Computed values

Crystal  Symmetry  System  Theory  Result
ZnGe3Nb2O9  Cm  -  DD-r²SCANH with spin-orbit coupling  calculated band gap 3.35 eV
NdInO3  Pnma  (120) surface  r²SCAN  surface energy 1.42 J/m2
AgCuAl2Te4  I-4  face: (1 0 2)  a search for surface states (r²SCAN)  calculated part of the gap that surface states fill 0.42 eV; calculated reach of filled surface states into the gap 0.08 eV; calculated reach of empty surface states into the gap 0.34 eV
PtNiSr3O6  R-3c  -  r²SCAN  density 6.86 g/cm³; energy above competing phases -3 meV/atom; cohesive energy 5.12 eV/atom